Simulation summary

HgCu$_2$O$_4$ [C2/m, monoclinic]; Meep, on r2SCAN with the gap of HSE06; polarization extinction ratio (PER) of the wire grid at 248 nm: 22.5 dB; TM transmittance of the wire-grid polarizer at 248 nm: 45 %
B20 FeGe [P2$_1$3, cubic]; Meep, on r2SCAN; polarization extinction ratio (PER) of the wire grid at 248 nm: 35.6 dB; TM transmittance of the wire-grid polarizer at 248 nm: 46 %
thiospinel Ti$_2$CuS$_4$; Meep, on r2SCAN; polarization extinction ratio (PER) of the wire grid at 248 nm: 30.7 dB; TM transmittance of the wire-grid polarizer at 248 nm: 44 %
tetragonal Cu$_3$YBa$_2$O$_6$; Meep, on r2SCAN+U with the gap of HSE06; polarization extinction ratio (PER) of the wire grid at 248 nm: 8.5 dB; TM transmittance of the wire-grid polarizer at 248 nm: 73 %
In$_2$Ti$_6$O [C2/m, monoclinic]; Meep, on r2SCAN; polarization extinction ratio (PER) of the wire grid at 248 nm: 27.3 dB; TM transmittance of the wire-grid polarizer at 248 nm: 45 %
Pb$_3$LiO$_6$ [R3, rhombohedral]; Meep, on r2SCAN; polarization extinction ratio (PER) of the wire grid at 248 nm: 15.8 dB; TM transmittance of the wire-grid polarizer at 248 nm: 51 %
Mg3PtCu2 [P-3m1]; Meep, on r2SCAN; polarization extinction ratio (PER) of the wire grid at 248 nm: 13.5 dB; TM transmittance of the wire-grid polarizer at 248 nm: 38 %
cubic perovskite TiBaO$_3$, gap: G0W0, wavelength: 248, period: 100, width: 30, height: 150; Meep, on r2SCAN with the gap of G0W0 from r2SCAN; polarization extinction ratio (PER) of the wire grid at 248 nm: 25.6 dB; TM transmittance of the wire-grid polarizer at 248 nm: 45 %